DFT results

| compound | space group | system | functional | result | experimental value |
|---|---|---|---|---|---|
| Ti₂K₃O₄F₃ | Fmm2, #42 | - | r2SCAN, of the electrons alone, at long wavelengths | birefringence 0.439; refractive index 1.878 | - |
| RuMo₆As | Pm-3, #200 | - | DFT-r2SCAN | magnetic moment 0.00 μB per atom | - |
| Ag₃Pd₅Th₆ | R3, #146 | - | DFT-r2SCAN | volume 23.7 Å³ per atom | - |
| Ta₄SiP | P4/mcc, #124 | - | anisotropic Eliashberg theory in PBEsol | superconducting temperature by anisotropic Eliashberg theory 3.7 K | - |
| Nb₂MgO₃N₂ | Cmcm, #63 | - | DFT-r2SCAN | magnetic moment 0.00 μB per atom | - |
| K₂TiF₆ (dipotassium hexafluorotitanate) | P-3m1, #164 | - | DFT-r2SCAN | density 3.08 g/cm³; energy above competing phases -58 meV/atom; cohesive energy 4.83 eV/atom | density = 2.992 g/cm³ (293 K) |
| Pd₂BaAs₄ | I4/mmm, #139 | - | DFT-r2SCAN | magnetic moment 0.00 μB per atom | - |
| NbIn₃S₂ | P-6m2, #187 | - | r2SCAN+rVV10 | density 6.23 g/cm³; energy above competing phases 12 meV/atom; cohesive energy 4.17 eV/atom; states at Fermi level 0.32 per eV per atom | - |
| PdBa | Cmcm, #63 | - | DFT-PBEsol | product of λ and the phonons' mean square energy 7 meV²; logarithmic mean energy of the phonons that couple 7.5 meV | - |
| AgLuCaS₃ | C2/m, #12 | - | DFT-PBEsol | density 5.62 g/cm³ | - |
| CoCaSi | P4/nmm, #129 | - | DFT-r2SCAN | magnetic moment 0.00 μB per atom | - |
| LaCaNaN₂ | P3m1, #156 | - | GW (G₀W₀@r2SCAN) | computed band gap 2.72 eV | - |
| AlGaCaAs₂ | R3m, #160 | start: r²SCAN | GW (G₀W₀@r2SCAN) | computed band gap 1.02 eV | - |
| LuSbSe | P4/nmm, #129 | - | rev-vdW-DF2 | magnetic moment 0.00 μB per atom | - |
| IrGa₃SeS₂ | Cm, #8 | - | r2SCAN, of the electrons alone, at long wavelengths | birefringence 0.163; refractive index 3.220 | - |
| GaTeCl | Pnnm | - | DFT-r2SCAN | density 4.27 g/cm³; energy above competing phases -52 meV/atom; cohesive energy 3.00 eV/atom | GaTeCl (phase not stated): density = 4.17 g/cm³ |